Computed values

We ran r²SCAN + spin-orbit coupling on ReTe2 in P-1 (remark: The undoped crystal's own electrons and holes change the coefficient by 10 μV/K or more up to 10¹⁹ per cm³ at 600 K and up to 10²⁰ at 900 K, and the second set's often at heavier doping and lower temperature too. Those values hang on the gap, and on giving electrons and holes the same relaxation time. r2SCAN usually makes a gap too narrow. HSE06 gives these bands a gap of 0.81 eV) and found that its S (undoped, τ ∝ 1/DOS, 300 K) is 326 μV/K, its S (undoped, τ ∝ 1/DOS, 600 K) is 254 μV/K and its S (undoped, τ ∝ 1/DOS, 900 K) is 216 μV/K.
We ran r²SCAN+rVV10 on GaPSe4 in I-4 (at 600 kelvin) and found that its κ_ph is 1.7 W/m-K, its monoisotopic lattice thermal conductivity is 1.7 W/m-K, its lattice thermal conductivity at a crystallite size of 100 nm is 1.3 W/m-K, its lattice thermal diffusivity is 1.1 mm²/s, its C_V is 1.57 MJ/(m³ K) and its C_v-weighted anharmonic phonon linewidth as % of frequency is 2.4.